Computed values

NdRh₃B₂ (P6/mmm); r2SCAN; Bader partial charge averaged over Nd sites 1.56 e; Bader partial charge averaged over Rh sites -0.44 e; Bader partial charge averaged over B sites -0.12 e
CoRhGa₂ (Fm3̄m); r2SCAN; Bader partial charge averaged over Co sites -0.07 e; Bader partial charge averaged over Rh sites -0.93 e; Bader partial charge averaged over Ga sites 0.50 e
C16H20Br4CdN6O8 (P-1); r²SCAN+rVV10; Bader partial charge averaged over Cd sites 1.38 e; Bader partial charge averaged over C sites 0.54 e; Bader partial charge averaged over O sites -1.26 e; Bader partial charge averaged over N sites -0.98 e; Bader partial charge averaged over H sites 0.30 e; Bader partial charge averaged over Br sites -0.02 e
ZrAuZn2 (Cmcm); r2SCAN; Bader partial charge averaged over Zr sites 1.62 e; Bader partial charge averaged over Au sites -1.45 e; Bader partial charge averaged over Zn sites -0.08 e
YMgAu₂ (Fm3̄m); r2SCAN; Bader partial charge averaged over Y sites 1.78 e; Bader partial charge averaged over Mg sites 1.56 e; Bader partial charge averaged over Au sites -1.67 e
Zr₆ZnSn₂ (P6̄2m); r2SCAN; Bader partial charge averaged over Zr sites 0.95 e; Bader partial charge averaged over Zn sites -1.97 e; Bader partial charge averaged over Sn sites -1.85 e
KUVCl6 (P-31c); r²SCAN+U+rVV10; Bader partial charge averaged over K sites 0.87 e; Bader partial charge averaged over U sites 2.12 e; Bader partial charge averaged over V sites 1.45 e; Bader partial charge averaged over Cl sites -0.74 e
Nb₃ZnC (Cmcm); r2SCAN; Bader partial charge averaged over Nb sites 1.00 e; Bader partial charge averaged over Zn sites -1.07 e; Bader partial charge averaged over C sites -1.95 e
Au₆Zn₅ (Immm); r2SCAN; Bader partial charge averaged over Au sites -0.52 e; Bader partial charge averaged over Zn sites 0.63 e
BaCa₃S₄ (P4/mmm); r²SCAN+rVV10; Bader partial charge averaged over Ba sites 1.41 e; Bader partial charge averaged over Ca sites 1.54 e; Bader partial charge averaged over S sites -1.51 e
LaCu₉Zn₃ (C2/m); r2SCAN; Bader partial charge averaged over La sites 1.52 e; Bader partial charge averaged over Cu sites -0.17 e; Bader partial charge averaged over Zn sites 0.01 e
SrEu₂SbBr₃ (P4/mmm); r²SCAN+rVV10; Bader partial charge averaged over Sr sites 1.49 e; Bader partial charge averaged over Eu sites 1.43 e; Bader partial charge averaged over Sb sites -1.88 e; Bader partial charge averaged over Br sites -0.83 e
cuprosklodowskite (CuU₂Si₂O₁₀(OH)₂·6H₂O); r²SCAN+U; Bader partial charge averaged over Cu sites 1.33 e; Bader partial charge averaged over U sites 3.10 e; Bader partial charge averaged over H sites 0.64 e; Bader partial charge averaged over Si sites 3.32 e; Bader partial charge averaged over O sites -1.29 e
NiV2Te6 (C2/m); r²SCAN+rVV10; Bader partial charge averaged over Ni sites 0.08 e; Bader partial charge averaged over V sites 1.12 e; Bader partial charge averaged over Te sites -0.39 e
LaMn₉Si₄ (I4/mcm); r2SCAN; Bader partial charge averaged over La sites 1.52 e; Bader partial charge averaged over Mn sites 0.17 e; Bader partial charge averaged over Si sites -0.76 e
Ti₃Si (Pm3̄m); r2SCAN; Bader partial charge averaged over Ti sites 0.67 e; Bader partial charge averaged over Si sites -2.00 e
Rb₂KAlCl₆ (Fm3̄m); r²SCAN+rVV10; Bader partial charge averaged over Rb sites 0.90 e; Bader partial charge averaged over K sites 0.83 e; Bader partial charge averaged over Al sites 2.48 e; Bader partial charge averaged over Cl sites -0.85 e
Li2CaAl2Ge2 (R-3m); r2SCAN; Bader partial charge averaged over Li sites 0.85 e; Bader partial charge averaged over Ca sites 1.41 e; Bader partial charge averaged over Al sites 0.82 e; Bader partial charge averaged over Ge sites -2.37 e
Fe₂V₃O₈ (Cmc2₁); r²SCAN+U; Bader partial charge averaged over Fe sites 1.89 e; Bader partial charge averaged over V sites 2.03 e; Bader partial charge averaged over O sites -1.23 e
SrCa3Pd2 (C2/m); r²SCAN+rVV10; Bader partial charge averaged over Sr sites 1.15 e; Bader partial charge averaged over Ca sites 0.83 e; Bader partial charge averaged over Pd sites -1.82 e
Tl₂Ca₃O₆ (Pbam); r2SCAN; Bader partial charge averaged over Tl sites 1.47 e; Bader partial charge averaged over Ca sites 1.58 e; Bader partial charge averaged over O sites -1.28 e
Cs₃RhF₇ (P4/mbm); r2SCAN; Bader partial charge averaged over Cs sites 0.93 e; Bader partial charge averaged over Rh sites 2.00 e; Bader partial charge averaged over F sites -0.68 e
Fe₄Co (I4/mmm); r2SCAN; Bader partial charge averaged over Fe sites 0.06 e; Bader partial charge averaged over Co sites -0.26 e
Sc₃Mg₃In₂ (Pmmm); r2SCAN; Bader partial charge averaged over Sc sites 1.12 e; Bader partial charge averaged over Mg sites 0.63 e; Bader partial charge averaged over In sites -2.62 e